Computed values

Crystal; Space group; System; Functional; Remark; Result
Tl₂Pd; I4/mcm; -; hybrid DFT (HSE06); -; density of states within about 0.4 eV of the Fermi energy 0.339 states/eV per atom
GaFeMn₂; P4/mmm; neutral antisite Mn on the Fe sublattice, 32-atom cell; DFT (r2SCAN); doubtful: it relaxed to a cell whose proportions differ from the given one's by over 8%; "density of states within about 0.4 eV of the Fermi energy 0.620 states/eV per atom; spin polarization ratio near the Fermi energy -57.80 %; total magnetization of the cell 74.72 μ_B; largest single-site spin moment (m_max) 3.490 μ_B"
Zn₄YMg₈; C2/m; -; DFT (r2SCAN); -; density of states within about 0.4 eV of the Fermi energy 0.317 states/eV per atom
Ni₃W₄; P1; Ti incorporated on the W sublattice (site 2 of 4), 1 in 16; DFT (PBEsol); -; density of states within about 0.4 eV of the Fermi energy 0.928 states/eV per atom
V₂NbTa₄; P2₁/m; -; DFT (PBEsol); -; "density of states within about 0.4 eV of the Fermi energy 1.424 states/eV per atom; ΔE_mix vs. R-3m Ta₄Nb₃ and R-3m Ta₄V₃ 10.33 meV/atom"
MoHfCN; P31m; Cr incorporated on the Mo sublattice (6-fold site), 16.7% Cr; DFT-LDA; -; density of states within about 0.4 eV of the Fermi energy 0.454 states/eV per atom
MgScPtCu; F-43m; -; hybrid DFT (HSE06); -; density of states within about 0.4 eV of the Fermi energy 0.466 states/eV per atom
Ag₂GeSiTe₄; Fmm2; -; optPBE-vdW; -; density of states within about 0.4 eV of the Fermi energy 0.135 states/eV per atom
α-MoB₂; -; Sb incorporated on the Mo sublattice, 1 in 18; r2SCAN+D3(BJ)+SOC; -; density of states within about 0.4 eV of the Fermi energy 0.448 states/eV per atom
WTaSi₄; C2/m; neutral Ta vacancy, 36-atom cell; BLYP; -; density of states within about 0.4 eV of the Fermi energy 0.306 states/eV per atom
Pd₁₃Mo₃; Amm2; -; hybrid DFT (HSE06); -; density of states within about 0.4 eV of the Fermi energy 0.565 states/eV per atom
Al₂InTi₉; P4/mmm; neutral Al vacancy, 24-atom cell; DFT (PBEsol); -; density of states within about 0.4 eV of the Fermi energy 1.313 states/eV per atom
Sc2Zr2BiAs; I4mm; neutral Bi vacancy, 30-atom cell; hybrid DFT (HSE06); -; density of states within about 0.4 eV of the Fermi energy 0.767 states/eV per atom
Mo₃TiTe₈; P-6m2; neutral Te vacancy (site 1 of 4), 36-atom cell; HSE12s; -; density of states within about 0.4 eV of the Fermi energy 0.218 states/eV per atom
Ir2Si; Pnma; Fe substituting for Si, 1 in 8; hybrid DFT (HSE06); -; "density of states within about 0.4 eV of the Fermi energy 0.294 states/eV per atom; spin polarization ratio near the Fermi energy 9.56 %; total magnetization of the cell 5.172 μ_B; largest single-site spin moment (m_max) 3.666 μ_B"
Zn₈Cr; I4/mmm; -; DFT (PBEsol); -; "density of states within about 0.4 eV of the Fermi energy 0.333 states/eV per atom; spin polarization ratio near the Fermi energy 3.22 %; largest single-site spin moment (m_max) 2.947 μ_B"